Calculations on the band of the symmetric N-H stretch of hydrogen-bonded NH2 bonded to Hf and Si (one mode per cell) at the reacting site before the step N-HfCl3* + NH3 → N-HfCl2(NH2)* + HCl (earlier: HfCl4 binds at N-H and loses Cl as HCl) on NH2/NH-terminated β-Si3N4(0001) (6.0 NH2 nm⁻², 6.0 NH nm⁻²) (lateral cell size 1.5 nm²) with r2SCAN+rVV10 (remark: such values missed their lab check in r2SCAN+rVV10; rough for a hydrogen-bonded group) yield an anharmonic wavenumber (Morse estimate) of 3209 cm-1.
With r2SCAN+rVV10, we obtain for the band of the O-H stretch of hydrogen-bonded OH bonded to Si (one mode per cell) at the reacting site after the step O-H* + O-SiMe2(NMe2)* → (O)2SiMe2* + HNMe2 (earlier: SiMe2(NMe2)2 binds at O-H and loses NMe2 as HNMe2) on amorphous SiO2 with 4.1 OH per nm² (1.5 nm² cell) (remark: such values missed their lab check in r2SCAN+rVV10; one small patch, and a learned potential made the glass; the product may have lower forms; rough for a hydrogen-bonded group) an anharmonic wavenumber (Morse estimate) of 3333 cm-1.